First-principles data

NaLaHfTiO6 (F-43m) by DFT-r2SCAN -> average volume per atom 12.5 Å³ per atom
BiRuO3 (R3c) by DFT-PBE -> formation energy from the elements -0.89 eV per atom
tetragonal ordered Ba0.5Ca0.5TiO3 (No. 123), at 12 gigapascals by DFT-PBE -> effective mass of electrons 0.56 mₑ
L12 Au3Ni by DFT-PBEsol -> ⟨vF⟩ 4.714 10⁵ m/s
cubic NaNi2 (No. 227) by DFT-r2SCAN -> spin polarisation of the electronic states near the Fermi level -62.34 %
tetragonal Ti2CoAl3 (No. 99), at 7.5 gigapascals by DFT-PBEsol -> average volume per atom 13.7 Å³ per atom
hexagonal chromium disilicide, at 4.5 gigapascals by B3LYP -> calculated min. direct gap 1.857 eV; vs lab value: CrSi2 (P6222) at ambient pressure: smallest direct gap = 0.67 eV (optical absorption)
Mg3Zn5S4Se4 (Pm), -0.75% uniaxial strain along [010] by DFT-PBEsol -> hole eff. mass (directional harmonic avg.) 0.391 mₑ, total energy per atom referenced to zero strain 0.273 meV/atom, uniaxial stress (tension positive) -0.528 GPa
rhombohedral ordered CdS0.2Se0.4Te0.4 (No. 160) by DFT-PBEsol -> formation energy from the elements -0.38 eV per atom
monoclinic ordered VTa0.5Nb0.5S4 (No. 12) by DFT-PBEsol (remark: doubtful: it includes the strain energy of another functional's geometry) -> formation energy from the elements -0.91 eV per atom
WSSe, two-dimensional (2D) nanosheet, isotropic in-plane strain of +1% by DFT-PBE -> total energy per atom referenced to zero strain 2.774 meV/atom, mean in-plane 2D stress (positive = tensile) 1.510 N/m
CrSe2, sheet, +2% uniaxial strain in its plane, at right angles to a shortest lattice vector by DFT-r2SCAN -> net magnetization 0.78 μB/atom